KCo2SbAs (#107) | SevenNet-0 (machine-learned potential) | elastic constant C44: 15.59 GPa
InGaAsBi (#160) | DFT-PBE (remark: doubtful) | elastic constant C44: 19.15 GPa | Poisson's ratio (Hill average): 0.286 | longitudinal speed of sound in a polycrystal: 3.354 km/s | transverse speed of sound in a polycrystal: 1.835 km/s | elastic Debye temperature: 193.3 K
BiSbSeTe2 (R3m) | PBE+D3(BJ) | elastic constant C44: 34.22 GPa | Poisson's ratio (Hill average): 0.243
Fe2CoPd (#123) | SevenNet-l3i5 (machine-learned potential) (remark: doubtful: it relaxed to a cell whose proportions differ from the given one's by over 8%) | elastic constant C44: 97.99 GPa